Calculated properties

1. niobium disulfide (NbS2) (#136): DFT-PBEsol electronic density of states near the Fermi level (within about 0.2 eV) 0.502 states/eV per atom
2. FeCo(100) slab (#65), 8.5 Å film: DFT-PBE electronic density of states near the Fermi level (within about 0.2 eV) 1.058 states/eV per atom, spin polarization P close to the Fermi level -63.56 %, maximum local spin moment 2.900 μB
3. CuAl2-type CrSb2 (I4/mcm), (101) surface, 4.3 Å film: DFT-r2SCAN (remark: doubtful) electronic density of states near the Fermi level (within about 0.2 eV) 0.544 states/eV per atom, spin polarization P close to the Fermi level 40.87 %
4. CuTe (Fm-3m), (110) surface, 3.8 Å film: DFT-PBE electronic density of states near the Fermi level (within about 0.2 eV) 1.101 states/eV per atom